| compound | space group | system | theory | result |
|---|---|---|---|---|
| GdRu<sub>2</sub>P<sub>2</sub> | I4/mmm | 99Ru Mössbauer spectrum | r2SCAN | isomeric shift of ruthenium referred to Ru metal -0.44 mm/s; quadrupole coupling eQV_zz at the Ru site 0.04 mm/s; zz component of the Ru electric-field-gradient tensor in its principal axis system 0.49 ×10²¹ V/m²; asymmetry parameter of the electric field gradient at Ru 0.00 |
| Pd<sub>2</sub>RuTe<sub>6</sub> | Pnnm | 99Ru Mössbauer spectrum | r2SCAN+rVV10 | isomeric shift of ruthenium referred to Ru metal -0.53 mm/s; quadrupole coupling eQV_zz at the Ru site -0.31 mm/s; zz component of the Ru electric-field-gradient tensor in its principal axis system -4.00 ×10²¹ V/m²; asymmetry parameter of the electric field gradient at Ru 0.10 |
| La<sub>6</sub>RuIr<sub>2</sub>Pd | R3 | 99Ru Mössbauer spectrum | r2SCAN | isomeric shift of ruthenium referred to Ru metal 0.22 mm/s; quadrupole coupling eQV_zz at the Ru site -0.39 mm/s; zz component of the Ru electric-field-gradient tensor in its principal axis system -5.02 ×10²¹ V/m²; asymmetry parameter of the electric field gradient at Ru 0.00 |
| Sc<sub>3</sub>Ru<sub>2</sub>Pd | P4/mmm | 99Ru Mössbauer spectrum | r2SCAN | isomeric shift of ruthenium referred to Ru metal -0.11 mm/s; quadrupole coupling eQV_zz at the Ru site 0.18 mm/s; zz component of the Ru electric-field-gradient tensor in its principal axis system 2.27 ×10²¹ V/m²; asymmetry parameter of the electric field gradient at Ru 0.00 |
| Ba<sub>3</sub>Ru<sub>2</sub>Sn<sub>7</sub> | Cmmm | 99Ru Mössbauer spectrum | r2SCAN | isomeric shift of ruthenium referred to Ru metal -0.49 mm/s; quadrupole coupling eQV_zz at the Ru site 0.19 mm/s; zz component of the Ru electric-field-gradient tensor in its principal axis system 2.51 ×10²¹ V/m²; asymmetry parameter of the electric field gradient at Ru 0.16 |
| SrRuO3 | P21/m | 99Ru Mössbauer spectrum | r2SCAN | isomeric shift of ruthenium referred to Ru metal -0.25 mm/s; quadrupole coupling eQV_zz at the Ru site 0.33 mm/s; zz component of the Ru electric-field-gradient tensor in its principal axis system 4.27 ×10²¹ V/m²; asymmetry parameter of the electric field gradient at Ru 0.24 |
| V<sub>2</sub>RuRh | Amm2 | 99Ru Mössbauer spectrum | r2SCAN | isomeric shift of ruthenium referred to Ru metal 0.07 mm/s; quadrupole coupling eQV_zz at the Ru site 0.14 mm/s; zz component of the Ru electric-field-gradient tensor in its principal axis system 1.81 ×10²¹ V/m²; asymmetry parameter of the electric field gradient at Ru 0.98 |
| Y<sub>2</sub>RuAl<sub>4</sub>Ge<sub>2</sub> | I4/mmm | 99Ru Mössbauer spectrum | r2SCAN | isomeric shift of ruthenium referred to Ru metal -0.12 mm/s; quadrupole coupling eQV_zz at the Ru site 0.02 mm/s |
| Mo3Ru | Pm-3n | 99Ru Mössbauer spectrum | r2SCAN | isomeric shift of ruthenium referred to Ru metal 0.16 mm/s; quadrupole coupling eQV_zz at the Ru site 0.00 mm/s |
| Sc3RuPd2Ge3 | Amm2 | 99Ru Mössbauer spectrum | r2SCAN | isomeric shift of ruthenium referred to Ru metal -0.39 mm/s; quadrupole coupling eQV_zz at the Ru site -0.23 mm/s; zz component of the Ru electric-field-gradient tensor in its principal axis system -2.99 ×10²¹ V/m²; asymmetry parameter of the electric field gradient at Ru 0.90 |
| V<sub>5</sub>MnRu<sub>2</sub> | I4/mmm | 99Ru Mössbauer spectrum | r2SCAN | isomeric shift of ruthenium referred to Ru metal 0.13 mm/s; quadrupole coupling eQV_zz at the Ru site -0.10 mm/s; zz component of the Ru electric-field-gradient tensor in its principal axis system -1.27 ×10²¹ V/m²; asymmetry parameter of the electric field gradient at Ru 0.00 |
| La<sub>2</sub>Ru<sub>3</sub>Ir | R-3m | 99Ru Mössbauer spectrum | r2SCAN | isomeric shift of ruthenium referred to Ru metal 0.08 mm/s; quadrupole coupling eQV_zz at the Ru site -0.46 mm/s; zz component of the Ru electric-field-gradient tensor in its principal axis system -5.89 ×10²¹ V/m²; asymmetry parameter of the electric field gradient at Ru 0.22 |
| Ba2Ru2Si2C | C2/m | 99Ru Mössbauer spectrum | r2SCAN | isomeric shift of ruthenium referred to Ru metal -0.05 mm/s; quadrupole coupling eQV_zz at the Ru site 0.29 mm/s; zz component of the Ru electric-field-gradient tensor in its principal axis system 3.74 ×10²¹ V/m²; asymmetry parameter of the electric field gradient at Ru 0.88 |
| Ac<sub>2</sub>RuO<sub>6</sub> | P2<sub>1</sub>/c | 99Ru Mössbauer spectrum | r2SCAN | isomeric shift of ruthenium referred to Ru metal 0.30 mm/s; quadrupole coupling eQV_zz at the Ru site -0.61 mm/s; zz component of the Ru electric-field-gradient tensor in its principal axis system -7.93 ×10²¹ V/m²; asymmetry parameter of the electric field gradient at Ru 0.85 |
| KRuCl<sub>4</sub> | P-1 | 99Ru Mössbauer spectrum | r2SCAN+rVV10 | isomeric shift of ruthenium referred to Ru metal -0.62 mm/s; quadrupole coupling eQV_zz at the Ru site -1.38 mm/s; zz component of the Ru electric-field-gradient tensor in its principal axis system -17.9 ×10²¹ V/m²; asymmetry parameter of the electric field gradient at Ru 0.08 |
| YBiRuO<sub>6</sub> | P-31c | 99Ru Mössbauer spectrum | r2SCAN | isomeric shift of ruthenium referred to Ru metal 0.12 mm/s; quadrupole coupling eQV_zz at the Ru site -0.04 mm/s; zz component of the Ru electric-field-gradient tensor in its principal axis system -0.46 ×10²¹ V/m²; asymmetry parameter of the electric field gradient at Ru 0.00 |